Calculated properties

crystal & symmetry & case & theory & remark & result & expt. \\
\hline
monoclinic Y₇ScO₁₂ & C2/c & - & DFT (r2SCAN) & - & E_above_hull 14 meV atom⁻¹; cohesive energy Ec 7.21 eV/atom; ρ 4.91 g cm⁻³ & - \\
tetragonal WO₃ (tungsten trioxide) & P4̄2₁m & missing W atom (V_W) & hybrid DFT (HSE06) & The perfect crystal gains by a distortion that a defect or a carrier set off in another calculation, so it is probably unstable at 0 K, and these numbers are for the undistorted form & E(2+/1+) - E_VBM 0.77 eV; E_CBM - E(2+/1+) 1.71 eV; E(1-/2-) - E_VBM 1.48 eV; E_CBM - E(1-/2-) 0.99 eV; E(2-/6-) - E_VBM 2.41 eV; E_CBM - E(2-/6-) 0.07 eV & - \\
triclinic Zn₃V₄(PO₄)₆ & P1̄ & - & r²SCAN+U & - & E_above_hull 0.0 meV atom⁻¹; ρ 3.95 g cm⁻³ & - \\
triclinic Rb₂Li₂SiO₄ & P1̄ & missing Li atom (V_Li), 2i site at (0.43, 0.19, 0.44) & r²SCAN with HSE06 band edges & further charges may be stable & E(0/1-) - E_VBM 1.80 eV; E_CBM - E(0/1-) 3.93 eV & - \\
zincblende SiGe & - & F interstitial (Fᵢ), alloy with ordered site occupancy & hybrid DFT (HSE06) & F_i(+1) can rearrange into a lower defect; F_i can rearrange into a lower defect & metastable E(1+/0) - E_VBM 0.83 eV; metastable E_CBM - E(1+/0) 0.26 eV & - \\
monoclinic Ba₃SnP₃ & P2₁/c & - & r²SCAN+rVV10 & - & Sn–P nearest-neighbor distance 2.49 Å; Ba–P nearest-neighbor distance 3.13 Å & - \\
tetragonal FeAl₂O₄ (iron aluminate) & I4₁/amd & (1 1 0) slab, outermost layer half a plane of Fe, subsurface 2 O & r²SCAN+U & - & shift of the outer Fe atoms toward the vacuum, relative to the slab midplane -0.69 Å & - \\
monoclinic Ga₂AlVO₆(1 1 0) slab & C2/c & outermost layer O, subsurface V, from the bulk band edges & hybrid DFT (HSE06) & - & EA 3.31 eV & - \\
orthorhombic La₃SnN₂(0 0 1) slab & Pmmn & outermost layer Sn, subsurface 2 La & r²SCAN+rVV10 & - & electron work function 2.87 eV & - \\
SnGeTe2 & Pnma & (001) surface, ending in Ge over Te, from the bulk band edges & hybrid DFT (HSE06) & - & IP 4.66 eV & - \\
monoclinic FeRe₂O₈ (iron(II) perrhenate) & C2/m & - & hybrid DFT (HSE06) & - & calculated Eg (monolayer) 2.25 eV & - \\
monoclinic Be₂Ge₂As₃P & C2 & missing Ge atom (V_Ge) & hybrid DFT (HSE06) & further charges may be stable & E(1+/0) - E_VBM 0.19 eV; E_CBM - E(1+/0) 1.14 eV & - \\
9R copper(011̄2) slab & - & outermost layer Cu, subsurface Cu and Cu & DFT (r2SCAN) & - & electron work function 4.59 eV & Cu (Fm-3m): work function 4.8 eV (surface before alkali metal deposition) \\
rhombohedral RbZr₂(PO₄)₃ (rubidium zirconium phosphate) & R3̄c & substitutional Er impurity at the Zr site (Er_Zr) & r²SCAN with HSE06 band edges & further charges may be stable; 4f levels left out & E(0/1-) - E_VBM 1.49 eV; E_CBM - E(0/1-) 4.83 eV & - \\
tetragonal La₂Co₃NiP₄(0 0 1) slab & P4̄m2 & outermost layer La, subsurface P & DFT (r2SCAN) & - & electron work function 2.58 eV & - \\
CuAu-ordered copper aluminum disulfide & - & substitutional Mg impurity at the Al site (Mg_Al) & hybrid DFT (HSE06) & - & E(0/1-) - E_VBM 0.28 eV; E_CBM - E(0/1-) 2.48 eV & - \\
Mg3PdAu2Ga3 & P-62m & (11-21) surface, ending in half a plane of Pd over Ga & DFT (r2SCAN) & - & electron work function 4.00 eV & - \\
α-BaSn(PO₄)₂ & - & substitutional Al impurity at the Sn site (Al_Sn) & r²SCAN with HSE06 band edges & further charges may be stable & emission FWHM at room temperature for electron capture in charge state 0 0.95 eV & - \\
Cd2Si2AsP3 & C2 & (100) surface, ending in half a plane of AsP over CdSi, from the bulk band edges & hybrid DFT (HSE06) & - & IP 5.91 eV & - \\
monoclinic Hg₃ZrS₂Cl₆(1 0 0) slab & P2₁/c & outermost layer SCl, subsurface 3 Hg and, on the other side, outermost layer Cl, subsurface Cl and Zr & r²SCAN+rVV10 & - & average surface energy of the two slab faces 0.37 J/m2; filled surface-state position with respect to the VB maximum 0.29 eV; directionally averaged mean tensile surface stress f 0.1 N/m & - \\
zincblende gallium arsenide & - & complex formed by a substitutional Se impurity at the As site and a substitutional N impurity at the As site (Se_As–N_As) & hybrid DFT (HSE06) & the host may rearrange around N_As–Se_As(-1) & binding energy of the complex for EF at the CBM (> 0 is attractive) 0.06 eV & - \\
NiAs-type chromium(II) selenide(101̄1) slab & P6₃/mmc & outermost layer half a plane of Cr, subsurface Se & DFT (r2SCAN) & - & shift of the outer Cr atoms toward the vacuum, relative to the slab midplane -0.57 Å & - \\
SrAl12O19 & P63/mmc & (10-12) surface, ending in half a plane of Al over AlO & DFT (r2SCAN) & - & electron work function 4.97 eV & - \\
monoclinic KSnPS₄ & P2₁/c & interstitial S (Sᵢ) & hybrid DFT (HSE06) & - & E(0/2-) - E_VBM 1.93 eV; E_CBM - E(0/2-) 0.63 eV & - \\